Calculated properties

Crystal  System  Functional  Remark  Result
aqueous HF/H3O⁺ cleavage of the B-N bond of the B(NH2)(OH)-NHB(NH2)2 cluster, a model of boron nitride  3 further explicit waters, etchant at 1 mol/L, its parts already together, associative path  PBE0-D3(BJ)/SMD//B3LYP-D4  this method missed its lab check; the change with temperature is unreliable; probably overstates the barrier, as another protonated group would leave first; rough, as its top isn't a saddle  log10(k_Eyring/s⁻¹) per bond at 80 °C with 1 mol/L pre-associated etchant 3.8
the aqueous cleavage of the B-O bond of [B(OH)3-OSiH3]⁻ (a cluster model of borosilicate glass) by HF  3 further explicit waters, etchant at 1 mol/L, dissociative path  LC-ωPBE-D3(BJ)/SMD//B3LYP-D4  this method missed its lab check; the change with temperature is unreliable  lg(k/s⁻¹) per bond from Eyring theory at 80 °C and c(etchant) = 1 mol/L 7.4
cleavage of the In–As bond by aqueous OH⁻ in the In(OH)2(H2O)-AsH2 cluster model of InAs  no further explicit waters, etchant at 1 mol/L, hydrolysis  PBE0-D3(BJ)/SMD//B3LYP-D4  this method missed its lab check; the change with temperature is unreliable; the metal has fewer neighbors than in many solids, so may react far more easily than its film; the metal may hold too few waters; with so few waters the barrier may be far off; ωB97M-V's barriers on metals are below measured ones  lg(k/s⁻¹) per bond from Eyring theory at 80 °C and c(etchant) = 1 mol/L -2.7
the aqueous cleavage of the Si-O bond of Si(OH)2-O in the ring Si(OH)2O(SiH2O)2 (a cluster model of strained SiO2) by F⁻ with NH4⁺  3 further explicit waters, etchant at 1 mol/L, its parts already together, associative path  r2SCAN-D4/SMD//B3LYP-D4  this method missed its lab check; the change with temperature is unreliable  log10(k_Eyring/s⁻¹) per bond at 80 °C with 1 mol/L pre-associated etchant 5.1
H3PO4-induced splitting of Ga(OH)2(H2O)-PH2 (GaP model cluster) at its Ga–P bond under aqueous conditions  6 further explicit waters, etchant at 1 mol/L, a path on which the metal first binds the new group  PBE0-D3(BJ)/SMD//B3LYP-D4  this method missed its lab check; the change with temperature is unreliable; the metal has fewer neighbors than in many solids, so may react far more easily than its film; the metal may hold too few waters; ωB97M-V's barriers on metals are below measured ones  lg(k/s⁻¹) per bond from Eyring theory at 80 °C and c(etchant) = 1 mol/L 4.4; lg(k/s⁻¹) per bond from Eyring theory at 160 °C and c(etchant) = 1 mol/L 5.9
the aqueous cleavage of the Si-O bond of Si(OH)3-OGe(OH)3 (a cluster model of SiGe's oxide) by HF with H3PO4  3 further explicit waters, etchant at 1 mol/L, its parts already together, associative path  LC-ωPBE-D3(BJ)/SMD//B3LYP-D4  this method missed its lab check; the change with temperature is unreliable  log10(k_Eyring/s⁻¹) per bond at 80 °C with 1 mol/L pre-associated etchant 2.0; log10(k_Eyring/s⁻¹) per bond at 160 °C with 1 mol/L pre-associated etchant 1.6
acid-hydrolytic rupture of the Si–N linkage of Si(NH2)2(OH)-NHSiH3 (a molecular model of silicon nitride) by H3O⁺ in aqueous media  1 further explicit water, etchant at 1 mol/L, associative path  DLPNO-CCSD(T)/CBS//B3LYP-D4 plus ωB97M-V/SMD solvation  this method missed its lab check; the change with temperature is unreliable; probably overstates the barrier, as another protonated group would leave first; with so few waters the barrier may be far off; ωB97M-V's Si-N barriers are far below those from measured etch rates  lg(k/s⁻¹) per bond from Eyring theory at 80 °C and c(etchant) = 1 mol/L -2.8; lg(k/s⁻¹) per bond from Eyring theory at 160 °C and c(etchant) = 1 mol/L -0.3
wet-etch cleavage of the Si-C bond of SiF3-CF3 by HF in water (cluster stand-in for an as-deposited or plasma-exposed low-k film)  3 further explicit waters, etchant at 1 mol/L, associative path  PBE0-D3(BJ)/SMD//B3LYP-D4  this method missed its lab check; the change with temperature is unreliable  lg(k/s⁻¹) per bond from Eyring theory at 80 °C and c(etchant) = 1 mol/L -5.0
aqueous Si-O bond cleavage of Si(OH)3-OAl(OH)3⁻ (Al silicate cluster model) by OH⁻  3 further explicit waters, etchant at 1 mol/L, associative path  r2SCAN-D4/SMD//B3LYP-D4  this method missed its lab check; continuum solvation is poor at so high a charge; the metal has fewer neighbors than in many solids, so may react far more easily than its film; the metal may hold too few waters; forms with a further bridge, which can be much lower, were left out  lg(k/s⁻¹) per bond from Eyring theory at 25 °C and c(etchant) = 1 mol/L 1.0
the aqueous oxidation of the Si-C bond of Si(OSiH3)2(OH)-CH3 (a cluster model of a low-k organosilicate) by HO2⁻  3 further explicit waters, etchant at 1 mol/L, multistep oxidation  r2SCAN-D4/SMD//B3LYP-D4  this method missed its lab check; the change with temperature is unreliable  lg(k/s⁻¹) per bond from Eyring theory at 80 °C and c(etchant) = 1 mol/L 1.2
cleavage of the Si–H bond in the silicon cluster model Si(SiH3)3–H by HF in aqueous solution  4 further explicit waters, etchant at 1 mol/L, associative path  LC-ωPBE-D3(BJ)/SMD//B3LYP-D4  this method missed its lab check; the change with temperature is unreliable  lg(k/s⁻¹) per bond from Eyring theory at 80 °C and c(etchant) = 1 mol/L -2.9
hydrolysis of the Al–N bond in the AlN cluster model Al(OH)F(H2O)-NHAl(OH)2(H2O) by H2O in aqueous solution  3 further explicit waters, in pure water, hydrolysis  PBE0-D3(BJ)/SMD//B3LYP-D4  this method missed its lab check; the change with temperature is unreliable; the metal has fewer neighbors than in many solids, so may react far more easily than its film; the metal may hold too few waters; ωB97M-V's barriers on metals are below measured ones; forms with a further bridge, which can be much lower, were left out  log10 of the reaction rate per bond in 1/s from the Eyring equation for pure water at 80 °C 5.6; log10 of the reaction rate per bond in 1/s from the Eyring equation for pure water at 160 °C 5.8
the aqueous cleavage of the Si-Cl bond of Si(SiH3)3-Cl (a cluster model of silicon after a halogen's etch) by water  4 further explicit waters, in pure water, associative path  ωB97M-V/C-PCM//B3LYP-D4  this method missed its lab check; the change with temperature is unreliable  log10 of the reaction rate per bond in 1/s from the Eyring equation for pure water at 80 °C 6.3; log10 of the reaction rate per bond in 1/s from the Eyring equation for pure water at 160 °C 5.9
oxidation of the Si–H bond in the silicon cluster model Si(SiH3)3–H by aqueous H2O2  6 further explicit waters, etchant at 1 mol/L, one-step oxidation  r2SCAN-D4/SMD//B3LYP-D4  this method missed its lab check; the change with temperature is unreliable  lg(k/s⁻¹) per bond from Eyring theory at 80 °C and c(etchant) = 1 mol/L -3.9
the aqueous cleavage of the Si-O bond of Si(CH3)2-O in the ring Si(CH3)2O(SiH2O) (a cluster model of a low-k organosilicate) by acid hydrolysis with H3O⁺  3 further explicit waters, etchant at 1 mol/L, associative path  ωB97M-V/C-PCM//B3LYP-D4  this method missed its lab check; the change with temperature is unreliable; probably too high, as the hydronium must stay beside the bond  lg(k/s⁻¹) per bond from Eyring theory at 80 °C and c(etchant) = 1 mol/L 3.7; lg(k/s⁻¹) per bond from Eyring theory at 160 °C and c(etchant) = 1 mol/L 3.7
the aqueous cleavage of the Mo-O bond of MoO2(OH)-OMoO2OH (a cluster model of MoO3) by OH⁻  4 further explicit waters, etchant at 1 mol/L, hydrolysis  r2SCAN-D4/SMD//B3LYP-D4  this method missed its lab check; the change with temperature is unreliable; the metal has fewer neighbors than in many solids, so may react far more easily than its film; the metal may hold too few waters; ωB97M-V's barriers on metals are below measured ones; forms with a further bridge, which can be much lower, were left out  lg(k/s⁻¹) per bond from Eyring theory at 80 °C and c(etchant) = 1 mol/L 5.7
oxidative attack of aqueous HO2⁻ on the Si–Ge bond of the SiH2F–GeH3 cluster model of SiGe  3 further explicit waters, etchant at 1 mol/L, multistep oxidation  PBE0-D3(BJ)/SMD//B3LYP-D4  this method missed its lab check; the change with temperature is unreliable; ωB97M-V's barriers for Ge and SiGe are far above those from measured etch rates  lg(k/s⁻¹) per bond from Eyring theory at 80 °C and c(etchant) = 1 mol/L 9.2
aqueous oxidation of the Si-H bond of SiH-H on an edge of a ten-atom cage cut from silicon and capped with H, as on a (100) face (a cluster model of silicon) by H2O2 with F⁻  3 further explicit waters, etchant at 1 mol/L, its parts already together, multistep oxidation  LC-ωPBE-D3(BJ)/SMD//B3LYP-D4  this method missed its lab check; the change with temperature is unreliable  log10(k_Eyring/s⁻¹) per bond at 80 °C with 1 mol/L pre-associated etchant -10.8
oxidation of the Ga–As bond in the GaAs cluster model GaCl2(H2O)-AsH2 by Br2 in aqueous solution  3 further explicit waters, etchant at 1 mol/L, multistep oxidation  LC-ωPBE-D3(BJ)/SMD//B3LYP-D4  this method missed its lab check; the change with temperature is unreliable; the metal has fewer neighbors than in many solids, so may react far more easily than its film; the metal may hold too few waters; ωB97M-V's barriers on metals are below measured ones  lg(k/s⁻¹) per bond from Eyring theory at 80 °C and c(etchant) = 1 mol/L 11.2
cleavage of the Si–Si bond in the Si cluster model SiH(SiH3)2-SiH3 by aqueous OH⁻  2 further explicit waters, etchant at 1 mol/L, associative path  PBE0-D3(BJ)/SMD//B3LYP-D4  this method missed its lab check; the change with temperature is unreliable  lg(k/s⁻¹) per bond from Eyring theory at 80 °C and c(etchant) = 1 mol/L 3.9
the aqueous cleavage of the Si-O bond of Si(OH)3-OGa(OH)2(H2O) (a cluster model of a silicate of Ga) by F⁻  3 further explicit waters, etchant at 1 mol/L, associative path  r2SCAN-D4/SMD//B3LYP-D4  this method missed its lab check; the change with temperature is unreliable; a lower path may exist; the metal has fewer neighbors than in many solids, so may react far more easily than its film; the metal may hold too few waters; forms with a further bridge, which can be much lower, were left out  lg(k/s⁻¹) per bond from Eyring theory at 80 °C and c(etchant) = 1 mol/L 3.0
In–O bond-breaking reaction with two HF in aqueous etching of In2O3, modeled by the In(OH)2(H2O)-OIn(OH)2(H2O) cluster  3 further explicit waters, etchant at 1 mol/L, its parts already together, a path on which the metal first binds the new group  r2SCAN-D4/SMD//B3LYP-D4  this method missed its lab check; the change with temperature is unreliable; the metal has fewer neighbors than in many solids, so may react far more easily than its film; the metal may hold too few waters; ωB97M-V's barriers on metals are below measured ones; forms with a further bridge, which can be much lower, were left out  log10(k_Eyring/s⁻¹) per bond at 80 °C with 1 mol/L pre-associated etchant 6.9
aqueous cleavage of the Si-C bond of SiF3-CH=CH2 (a cluster model of a low-k film, as made or after a plasma) by water  3 further explicit waters, in pure water, associative path  ωB97M-V/C-PCM//B3LYP-D4  this method missed its lab check; the change with temperature is unreliable  log10 of the reaction rate per bond in 1/s from the Eyring equation for pure water at 80 °C -6.9; log10 of the reaction rate per bond in 1/s from the Eyring equation for pure water at 160 °C -4.8
HF-induced Si-Br cleavage in Si(SiH3)3-Br (halogen-etched Si cluster model, aqueous)  3 further explicit waters, etchant at 1 mol/L, associative path  PBE0-D3(BJ)/SMD//B3LYP-D4  this method missed its lab check; the change with temperature is unreliable  lg(k/s⁻¹) per bond from Eyring theory at 80 °C and c(etchant) = 1 mol/L 6.4